{"compound": "Sc2Ti2N3", "space_group": "C2/m, no. 12", "system": "(001)-oriented surface", "method": "r2SCAN", "specific surface energy [J m⁻²]": 2.18}
{"compound": "Ba9Ca3La4Fe8O30", "space_group": "P1, no. 1", "method": "r²SCAN+U", "maximum longitudinal piezoelectric strain coefficient [pC/N]": 3.4, "e33,max [C/m2]": 0.39, "highest e31,f of a substrate-clamped film [C/m2]": 0.49, "piezoelectric d coefficient for hydrostatic loading [pC/N]": 2.1, "highest piezoelectric charge constant in shear [pC/N]": 7.07}
{"compound": "CdZn2S3", "space_group": "Cc, no. 9", "method": "TASK", "theoretical TASK band gap indirectness (E_dir − Eg) [eV]": 0.00}
{"compound": "MgCdGe2As4", "space_group": "I-4, no. 82", "method": "r²SCAN+rVV10", "magnetic moment [Bohr magnetons per atom]": 0.00}